First-principles data

Calculations on an ordered monolayer of the phosphonic acid C12H11O3P (R-PO(OH)2 → RPO3H* + ½ H2, R = biphenyl-4-yl) on clean Co(0001) (molecules packed at 4.76 per nm², 2 to a cell) with optB88-vdW on rev-vdW-DF2 geometries (remark: not checked against measurements; noisy by about 0.05 eV) yield a work function of the bare surface of 5.23 eV.

Calculations on an ordered monolayer of the thiol C18H38S (R-SH → RS* + H*, R = octadecyl, H* on a surface anion) on adsorbate-free RuO2(110) (molecules packed at 3.4 per nm², 2 to a cell) with rev-vdW-DF2 (remark: not checked against measurements; r2SCAN+rVV10's magnetism here may be an artefact) yield a work function of the bare surface of 5.68 eV.

With optB88-vdW on rev-vdW-DF2 geometries, we obtain for an ordered monolayer of the carboxylic acid C12H25NO2 (R-COOH → RCOO* + ½ H2, R = 11-aminoundecyl) on bare Ta(110) (4.35 molecules per nm², 1 per cell) (remark: not checked against measurements; noisy by about 0.05 eV) a work function of the bare surface of 4.99 eV.

Calculations on an ordered monolayer of the carboxylic acid C7H5F9O2 (R-COOH → RCOO* + ½ H2, R = 1H,1H,2H,2H-perfluorohexyl) on bare W(110) (3.54 molecules per nm², 1 per cell) with rev-vdW-DF2 (remark: not checked against measurements) yield a work function of the bare surface of 5.11 eV.

With rev-vdW-DF2, we obtain for an ordered monolayer of the amine C10H6F17N (R-NH2 → RNH2*, R = 1H,1H,2H,2H-perfluorodecyl) on clean Al(111) (molecules packed at 2.9 per nm², 1 to a cell) (remark: not checked against measurements) a work function of the bare surface of 4.24 eV.

With rev-vdW-DF2, we obtain for an ordered monolayer of the carboxylic acid C13H26O2 (R-COOH → RCOO* + ½ H2, R = dodecyl) on clean Cu(110) (molecules packed at 3.72 per nm², 1 to a cell) (remark: not checked against measurements) a work function of the bare surface of 4.73 eV.

Calculations on an ordered monolayer of the phosphonic acid C6H7O3P (R-PO(OH)2 → RPO3H* + ½ H2, R = phenyl) on clean Ir(111) (molecules packed at 4.49 per nm², 2 to a cell) with rev-vdW-DF2 (remark: not checked against measurements) yield a work function of the bare surface of 5.79 eV.

Calculations on an ordered monolayer of the carboxylic acid C9H18O2 (R-COOH → RCOO* + ½ H2, R = octyl) on bare tetragonal W2N(001), of the β-Mo2N type (molecules packed at 5.46 per nm², 1 to a cell) with r2SCAN+rVV10 on rev-vdW-DF2 geometries (remark: not checked against measurements) yield a work function of the bare surface of 3.92 eV.

Calculations on an ordered monolayer of the carboxylic acid C13H26O2 (R-COOH → RCOO* + ½ H2, R = dodecyl) on bare WC(0001), ending in W (molecules packed at 4.55 per nm², 1 to a cell) with r2SCAN+rVV10 on rev-vdW-DF2 geometries (remark: not checked against measurements) yield a work function of the bare surface of 5.15 eV.

Calculations on an ordered monolayer of the thiol C12H23F3S (R-SH → RS* + ½ H2, R = 12,12,12-trifluorododecyl) on clean Ni(111) (molecules packed at 4.81 per nm², 1 to a cell) with optB88-vdW on rev-vdW-DF2 geometries (remark: not checked against measurements; noisy by about 0.05 eV) yield a work function of the bare surface of 5.39 eV.

Calculations on an ordered monolayer of the thiol C11H24OS (R-SH → RS* + ½ H2, R = 11-hydroxyundecyl) on clean Pt(111) (molecules packed at 3.75 per nm², 1 to a cell) with optB88-vdW on rev-vdW-DF2 geometries (remark: not checked against measurements; noisy by about 0.05 eV) yield a work function of the bare surface of 5.98 eV.

With optB88-vdW on rev-vdW-DF2 geometries, we obtain for an ordered monolayer of the phosphonic acid C6H7O3P (R-PO(OH)2 → RPO3H* + ½ H2, R = phenyl) on adsorbate-free RuAl(110) (molecules packed at 3.19 per nm², 2 to a cell) (remark: not checked against measurements; r2SCAN+rVV10's magnetism here may be an artefact; noisy by about 0.05 eV) a work function of the bare surface of 4.92 eV.

With r2SCAN+rVV10 on rev-vdW-DF2 geometries, we obtain for an ordered monolayer of the amine C6H7N (R-NH2 → RNH2*, R = phenyl) on bare Pd(111) (5.09 molecules per nm², 2 per cell) (remark: not checked against measurements; r2SCAN+rVV10's magnetism here may be an artefact) a work function of the bare surface of 5.35 eV.

Calculations on an ordered monolayer of the amine C6H7N (R-NH2 → RNH2*, R = phenyl) on adsorbate-free ZrN(100) (molecules packed at 3.82 per nm², 2 to a cell) with optB88-vdW on rev-vdW-DF2 geometries (remark: not checked against measurements; noisy by about 0.05 eV) yield a work function of the bare surface of 2.71 eV.

Calculations on an ordered monolayer of the phosphonic acid C6H2F5O3P (R-PO(OH)2 → RPO3H* + ½ H2, R = pentafluorophenyl) on clean Au(111) (molecules packed at 3.92 per nm², 2 to a cell) with optB88-vdW on rev-vdW-DF2 geometries (remark: not checked against measurements; noisy by about 0.05 eV; without the herringbone reconstruction) yield a work function of the bare surface of 5.51 eV.

With BEEF-vdW on rev-vdW-DF2 geometries, we obtain for an ordered monolayer of the amine C4H11N (R-NH2 → RNH2*, R = butyl) on bare CoSi2(111), ending in a Si-Co-Si trilayer (molecules packed at 5.47 per nm², 2 to a cell) (remark: not checked against measurements) a work function of the bare surface of 5.36 eV.

With optB88-vdW on rev-vdW-DF2 geometries, we obtain for an ordered monolayer of the alcohol C12H26O (R-OH → RO* + ½ H2, R = dodecyl) on adsorbate-free NiAl(110) (molecules packed at 3.46 per nm², 2 to a cell) (remark: not checked against measurements; noisy by about 0.05 eV) a work function of the bare surface of 4.88 eV.

With optB88-vdW on rev-vdW-DF2 geometries, we obtain for an ordered monolayer of the sulfonic acid C8H18O3S (R-SO3H → RSO3* + ½ H2, R = octyl) on clean Ag(111) (molecules packed at 3.47 per nm², 1 to a cell) (remark: not checked against measurements; noisy by about 0.05 eV) a work function of the bare surface of 4.82 eV.

With r2SCAN+rVV10 on rev-vdW-DF2 geometries, we obtain for an ordered monolayer of the carboxylic acid C9H18O2 (R-COOH → RCOO* + ½ H2, R = octyl) on clean Ti(0001) (molecules packed at 3.85 per nm², 2 to a cell) (remark: not checked against measurements; r2SCAN+rVV10's magnetism here may be an artefact) a work function of the bare surface of 4.62 eV.

With optB88-vdW on rev-vdW-DF2 geometries, we obtain for an ordered monolayer of the phosphonic acid C8H19O3P (R-PO(OH)2 → RPO3H* + ½ H2, R = octyl) on clean Re(0001) (molecules packed at 3.81 per nm², 1 to a cell) (remark: not checked against measurements; noisy by about 0.05 eV) a work function of the bare surface of 5.26 eV.

With optB88-vdW on rev-vdW-DF2 geometries, we obtain for an ordered monolayer of the phosphonic acid C7H9O3P (R-PO(OH)2 → RPO3H* + ½ H2, R = benzyl) on clean Mo(110) (molecules packed at 3.58 per nm², 1 to a cell) (remark: not checked against measurements; noisy by about 0.05 eV) a work function of the bare surface of 4.84 eV.

Calculations on an ordered monolayer of the phosphonic acid C6H2F5O3P (R-PO(OH)2 → RPO3H* + ½ H2, R = pentafluorophenyl) on clean Rh(111) (molecules packed at 3.22 per nm², 2 to a cell) with optB88-vdW on rev-vdW-DF2 geometries (remark: not checked against measurements; noisy by about 0.05 eV) yield a work function of the bare surface of 5.45 eV.

With r2SCAN+rVV10 on rev-vdW-DF2 geometries, we obtain for an ordered monolayer of the carboxylic acid C13H26O2 (R-COOH → RCOO* + ½ H2, R = dodecyl) on theta-TaN(0001) terminated by Ta (molecules packed at 4.48 per nm², 1 to a cell) (remark: not checked against measurements) a work function of the bare surface of 5.25 eV.